Task: estimate the optB88-vdW result for a (100)-oriented surface of Ag2CuInSe4 (space group I-42m) (3.6-Å-thick slab).
Answer: calculated band gap 0.30 eV

Task: estimate the r2SCAN meta-GGA result for C2CoSc (space group P4/nmm).
Answer: calculated band gap 0.00 eV

Q: What does PBEsol+DMFT give for a (010)-oriented surface of AsFe5 (space group Cmmm) (11.8-Å-thick slab)?
A: The calculated band gap is 0.00 eV.

Q: What does HSE06 hybrid DFT give for a (100)-oriented surface of CuZr8 (space group I4/mmm) (18.9-Å-thick slab)?
A: The calculated band gap is 0.00 eV.

Task: estimate the r2SCAN meta-GGA result for a (100) film of YPdBC (about 9 Å thick (on the ordered crystal's own axes), with Pt for the outermost Pd).
Answer: calculated band gap 0.00 eV

Task: estimate the HSE06 hybrid DFT result for NbO8TaTi2 (space group Immm).
Answer: calculated band gap 0.00 eV

Q: What does HSE06 hybrid DFT give for AlRuZr (space group Cmcm)?
A: The calculated band gap is 0.00 eV.

Task: estimate the DFT-LDA result for the (10-11) surface of Mg2Sc2Pt3 (space group R-3m) (11.6 Å film).
Answer: calculated band gap 0.00 eV